Simulation summary

Crystal; Space group; Theory; Result
KTlSnF6; P-31c; r2SCAN meta-GGA; "mh (∥ ab) 2.0 m_e; effective mass of holes in the c direction 2.5 m_e"
K3Mn2Br2Cl5; I4/mmm; r²SCAN+U+rVV10; calculated smallest direct band-gap energy Eg,dir 4.61 eV
ZnV2Cl6; C2/m; r²SCAN+U+rVV10 shifted to the HSE06 gap; "refractive index at 589 nm for light polarized at 30° to a 1.87; principal refractive index at 589 nm (9° from b) 1.95; n (λ = 589 nm, E at 46° to c) 1.96"
Mg3Ni4Sn2; P-3m1; r2SCAN meta-GGA; "Ni 3d PDOS at EF (states/eV/Ni atom) 0.53; Sn 5s PDOS at EF (states/eV/Sn atom) 0.050; Sn 5p PDOS at EF (states/eV/Sn atom) 0.44"
ScCoNiB2; I-4m2; r2SCAN meta-GGA; "ε2^inter(3 eV) 11; ε2^inter(5 eV) 7.1"
C17H14ClNO2; P-1; r²SCAN+rVV10; "principal component of the electric field gradient at the nitrogen site -10.8 ×10²¹ V/m²; EFG asymmetry parameter η at the N site 0.85; magnitude of e²qQ/h at the N site 5.33 MHz; highest N NQR frequency 5.13 MHz; principal component of the electric field gradient at the chlorine site 34.8 ×10²¹ V/m²; EFG asymmetry parameter η at the Cl site 0.11"
CrS2; P-3m1; r²SCAN+rVV10; cell volume per atom 17.2 Å³ per atom
CoTaO4; P2/c; r²SCAN+U; "avg. Bader vol. (Co) 7.2 Å3; avg. Bader vol. (Ta) 9.0 Å3; avg. Bader vol. (O) 11.0 Å3"
RhSbS; Pmn21; r²SCAN shifted to the HSE06 gap; "n∞ 3.87; high-frequency dielectric constant 15.0; refractive index at 589 nm 5.29; birefringence in the long-wavelength limit 0.044; 589 nm birefringence 0.130; direct absorption onset at α = 1 μm⁻¹ 1.55 eV"
SrPtRhO6; P312; HSE06 hybrid DFT; calculated smallest direct band-gap energy Eg,dir 0.70 eV
rock-salt EuS; Fm-3m; r²SCAN+rVV10; "absorption cross section per unit volume of a small sphere in water from 400 to 700 nm 9.4 μm²/μm³; absorption cross section per unit volume of a small sphere in water from 700 to 1350 nm 13 μm²/μm³"
Mn2RhO6; P-31m; r²SCAN+U+rVV10; "principal component of the electric field gradient at the oxygen site -2.84 ×10²¹ V/m²; EFG asymmetry parameter η at the O site 0.93; magnitude of e²qQ/h at the O site 1.76 MHz; highest O NQR frequency 0.470 MHz"